Simulation summary

According to ωB97M(2)//PBE0-D3(BJ), the gas-phase reaction SbH2(NEt2) → SbH2(NHEt) + C2H4 (remark: not checked against measurements) has an enthalpy of activation at 298 K (one step) of 260.0 kJ/mol.
According to PBE0-D3(BJ), the gas-phase reaction TiMe4 + HF → TiMe3F + CH4 (remark: not checked against measurements; the reactants first form a complex; the barrier from the reactants' complex may be much higher) has a Δ‡H (one step, 298 K, from separated reactants) of -10.8 kJ/mol and a ΔS‡ (298 K, 1 bar), one step, relative to separated reactants of -138 J/(mol K).
At the ωB97M-V//ωB97X-D3(BJ) level, the HfCl3 + SiCl4 abstraction channel of the gas-phase HfCl4 + SiCl3 reaction (remark: this method missed its lab check on activation energies; the saddle lies below the separated products; strong spin-orbit coupling is left out) shows an enthalpy of the doublet transition state relative to the separated reactants at 298 K of 30.4 kJ/mol.
At the ωB97M-V//ωB97X-D3(BJ) level, the gas-phase reaction Hf(N(CH3)2)3Cp + cyclo[NHSiH2NHSiH2] → Hf(cyclo[NSiH2NHSiH2])(N(CH3)2)3 + CpH (second reactant: a molecular model of a silazane ring of two Si; surface modeled: silicon nitride) (remark: not checked against measurements; a structure keeps a stray imaginary mode) shows an enthalpic barrier at 298 K from infinitely separated reactants along the singlet reaction path of 102.5 kJ/mol.
At the PBE0-D3(BJ) level, the gas-phase reaction SnMe3(NiPr2) → SnMe3(NHiPr) + propene (remark: not checked against measurements) shows an enthalpy of activation at 298 K (one step) of 243.0 kJ/mol and an entropy of activation at 298 K and 1 bar (one step) of -12 J/(mol K).
According to ωB97M-V//PBE0-D3(BJ), the gas-phase reaction ZrEt4 + NH3 → ZrEt3(NH2) + C2H6 (remark: not checked against measurements; the barrier from the reactants' complex may be much higher) has a Δ‡H (one step, 298 K, from separated reactants) of 15.8 kJ/mol, a Gibbs free energy of activation at 298 K and 1 bar (one step, relative to separated reactants) of 71 kJ/mol, a Gibbs free energy of activation at 500 K and 1 bar (one step, relative to separated reactants) of 106 kJ/mol and a Gibbs free energy of activation at 700 K and 1 bar (one step, relative to separated reactants) of 140 kJ/mol.
At the r²SCAN-D4//ωB97X-D3(BJ) level, the gas-phase silylation reaction AlCl3 + SiHCl3 → Al(SiCl3)Cl2 + HCl (remark: not checked against measurements; the saddle lies below the separated products) shows an enthalpic barrier at 298 K from infinitely separated reactants along the singlet reaction path of 140.7 kJ/mol.
At the PBE0-D3(BJ) level, the gas-phase reaction InH2(NEtMe) → InH + HNEtMe (remark: not checked against measurements) shows an enthalpy of activation at 298 K (one step) of 182.7 kJ/mol and an entropy of activation at 298 K and 1 bar (one step) of 5 J/(mol K).
At the CCSD(T)//ωB97X-D3(BJ) level, the bimolecular oxidative-addition reaction between RhCl(CO)(g) and NH3(g) producing RhH(NH2)Cl(CO)(g) (remark: the same calculation in ωB97M-V missed its lab check on activation energies; its basis overbinds saddles with such heavy atoms, so the barrier is probably too low) shows a ΔH‡(298 K) relative to separated reactants on the triplet surface of 113.9 kJ/mol.
According to r²SCAN-D4//PBE0-D3(BJ), the gas-phase reaction Si(OH)(OtBu)3 + HF → SiF(OH)(OtBu)2 + tBuOH (remark: not checked against measurements; the barrier from the reactants' complex may be much higher) has a Δ‡H (one step, 298 K, from separated reactants) of 41.8 kJ/mol.
According to ωB97M-V//PBE0-D3(BJ), the gas-phase reaction SiMe2(OMe)2 + HF → SiMe2F(OMe) + MeOH (remark: not checked against measurements; the barrier from the reactants' complex may be much higher) has a Δ‡H (one step, 298 K, from separated reactants) of 50.5 kJ/mol, a Gibbs free energy of activation at 298 K and 1 bar (one step, relative to separated reactants) of 97 kJ/mol, a Gibbs free energy of activation at 500 K and 1 bar (one step, relative to separated reactants) of 128 kJ/mol and a Gibbs free energy of activation at 700 K and 1 bar (one step, relative to separated reactants) of 159 kJ/mol.
According to ωB97M(2)//PBE0-D3(BJ), the gas-phase reaction Cu(dmap)2 + NH3 → Cu(NH2)(dmap) + Hdmap (dmap: 1-dimethylamino-2-propoxo) (remark: not checked against measurements; the saddle lies below the separated products; the barrier from the reactants' complex may be much higher) has a Δ‡H (one step, 298 K, from separated reactants) of 46.9 kJ/mol.